Simulation summary

compound & space group & system & theory & median free path of the heat carriers [nm] & median heat-carrier speed [km/s] & median phonon scattering time for heat-carrying modes [ps] \\
\hline
indium tin sulfide In2SnS & I-42d & T = 600 K & r2SCAN+rVV10 & 36 & 1.8 & 23 \\
Al3O3N & Pnma & T = 300 K & r²SCAN & 120 & 6.6 & 18 \\